DFT results

the Co4Pt5(100) surface (I4/mmm, No. 139) (terminated by 3 Pt over Co2Pt) was studied in r2SCAN meta-GGA, where its WF equals 5.01 eV.
the shandite-type Rh3In2S2(10-11) surface (terminated by RhIn over S) was studied in r2SCAN meta-GGA, where its WF equals 4.18 eV.
Within r2SCAN meta-GGA, the (10-10) surface of Sc2Pt4GaAl (P-3m1) (ending in ScPt2 over ScPt2) is found to have a WF of 4.06 eV.
Within r2SCAN meta-GGA, the Ba2PtZn2(20-1) surface (C2/m, No. 12) (terminated by Zn over Ba) is found to have a WF of 2.36 eV.
Within r2SCAN meta-GGA, the (110) surface of ZrNbO4 (I41md) (ending in 2 O over ZrNb) is found to have a WF of 3.85 eV.
Within r2SCAN meta-GGA, the Fe2Co3Ni2(100) surface (C2/m, No. 12) (terminated by Fe over Co) is found to have a WF of 4.09 eV.
the SrMgAu2Ga(001) surface (I-4m2, No. 119) (terminated by Au over MgGa) was studied in r2SCAN meta-GGA, where its WF equals 4.41 eV.
the chromium(III) nitride(10-10) surface (P-6m2, No. 187) (terminated by N over Cr) was studied in r2SCAN meta-GGA, where its WF equals 6.08 eV.